First-principles data

crystal	symmetry	case	method	result
4H-SiC	-	nearest-neighbor V(C)–F(C) pair, 4H polytype, charge +1, Cs symmetry, atom: the defect's F, with 1 Si as neighbours	r²SCAN	largest wavenumber from the one-atom partial Hessian (rest of the lattice frozen) 595 cm⁻¹; second-highest vibrational wavenumber from the single-atom partial Hessian (all other atoms frozen) 262 cm⁻¹; lowest vibrational wavenumber from the single-atom partial Hessian (all other atoms frozen) 160 cm⁻¹
diamond cubic Si	Fd-3m	Au on Si's site next to interstitial Si, charge -1, C3v symmetry, atom: the defect's Si, with 1 Au and 9 Si as neighbours	RPBE at r2SCAN's lattice	largest wavenumber from the one-atom partial Hessian (rest of the 64-site supercell frozen, one k-point) 364 cm⁻¹
alpha-quartz SiO2	P3221	F on O's site next to Ge on Si's site, charge 0, C1 symmetry, atom: the defect's F, with 1 Si as neighbours	r²SCAN	largest wavenumber from the one-atom partial Hessian (rest of the lattice frozen) 732 cm⁻¹; second-highest vibrational wavenumber from the single-atom partial Hessian (all other atoms frozen) 239 cm⁻¹; lowest vibrational wavenumber from the single-atom partial Hessian (all other atoms frozen) 222 cm⁻¹